3C-SiC, S at the C position, N_defect = 1e20 cm^-3, charge state +2, free-carrier scattering omitted | r2SCAN + T-matrix and Boltzmann transport (remark: this method missed its lab check on dopants that give free carriers; the defect's scattering is probably a little low; may not be converged in the phonon mesh) | lattice thermal conductivity at 300 K (with only the defect's force-constant change): 372 W/(m K)
wurtzite AlN (P63mc), S on N's site, charge +1, no free-carrier scattering, averaged over directions | r2SCAN + T-matrix and Boltzmann transport (remark: this method missed its lab check on dopants that give free carriers; the defect's scattering is probably a little low) | lattice thermal conductivity at 300 K (1e17 defects/cm³): 344 W/(m K) | lattice thermal conductivity at 300 K (1e18 defects/cm³): 339 W/(m K) | lattice thermal conductivity at 300 K (1e19 defects/cm³): 305 W/(m K) | lattice thermal conductivity at 300 K (1e20 defects/cm³): 196 W/(m K) | lattice thermal conductivity at 300 K (1e21 defects/cm³): 86.8 W/(m K)
ZnInGaO4 (R3m), Ca on In's site, ordered model, charge -1, no free-carrier scattering, 1e20 defects/cm³ | HSE06 (partly with r2SCAN force constants) + T-matrix and Boltzmann transport (remark: the same calculation in r2SCAN missed its lab check on dopants that give free carriers; the defect's scattering is probably a little low; the real, disordered material conducts heat much less well) | lattice thermal conductivity at 300 K (perpendicular to c): 26.1 W/(m K) | lattice thermal conductivity at 300 K (along c): 18.7 W/(m K)
C (Fd-3m), Cd on C's site, charge -2, no free-carrier scattering, 1e20 defects/cm³ | HSE06 (partly with r2SCAN force constants) + T-matrix and Boltzmann transport (remark: the same calculation in r2SCAN missed its lab check on dopants that give free carriers; from a small supercell, whose images affect the defect strongly) | lattice thermal conductivity at 300 K (with only the defect's mass change): 574 W/(m K) | lattice thermal conductivity at 300 K (with only the defect's force-constant change): 925 W/(m K)